Computed values

Calculations on an O atom (of a hydroxyl; neighbours Zn at 2.23 Å (which has 5 O), Ga at 2.32 Å (5 O), In at 2.39 Å (6 O), In at 2.45 Å (6 O); H at 0.971 Å; 0.97 Å from the defect) at an O vacancy holding two H (charge +2; as one H on metal and a hydroxyl; the missing O was bonded to 1 In and 2 Ga; nearest metals Ga at 1.9 Å, In at 2.1 Å, Ga at 2.5 Å, In at 3.1 Å and Ga at 3.5 Å) in amorphous mixed oxide of indium, gallium and zinc in the atomic proportions 2:3:1 with r²SCAN ΔSCF (remark: a learned potential made the glass; without the cell's charged background, about 0.2 eV higher per unit of positive charge) yield an O 1s chemical shift in binding energy, referenced to the average of all O sites in the defect-free film of 1.33 eV. Calculations on P on Si's site next to a vacancy of O in HfSiO4 (I41/amd) (charge +1, atom: O with 1 P at 1.60 Å and 2 Hf at 2.27 Å, 1.6 Å from the defect) with PBEsol ΔSCF on r²SCAN geometries (remark: such values missed their lab check) yield a binding-energy shift of the O 1s photoemission peak from its position in the defect-free material of 0.60 eV. Calculations on an O atom (bonded to 1 Si at 1.63 Å and 1 Hf at 1.97 Å with an angle of 142°; 0.8 Å from the defect's centre; 0.8 Å into the amorphous SiO2 from the SiO2/Hf0.5Zr0.5O2 interface nearest the channel's lower face) at an O vacancy (charge 0; 0.8 Å into the amorphous SiO2 from the SiO2/Hf0.5Zr0.5O2 interface nearest the channel's lower face) in a stack of Hf0.5Zr0.5O2/SiO2 on Si(001) with PBEsol ΔSCF on HSE06 geometries (remark: atoms' shifts narrowly missed their lab check; one small model of the interface; atoms move off their sites) yield a defect-induced shift in the O 1s binding energy of the same atom of -1.48 eV, an initial-state O 1s binding energy shift relative to the same atom in the defect-free structure of -0.96 eV and a final-state contribution to the O 1s core-level shift relative to the same atom without the defect of -0.52 eV. Calculations on Si on Al's site next to a vacancy of La in rhombohedral LaAlO3 (R-3c) (charge -2, atom: O with 2 Al at 1.85 to 1.86 Å and 3 La at 2.59 to 2.67 Å, 2.7 Å from the defect) with HSE06 ΔSCF on r²SCAN geometries (remark: such values missed their lab check) yield a binding-energy shift of the O 1s photoemission peak from its position in the defect-free material of -0.49 eV.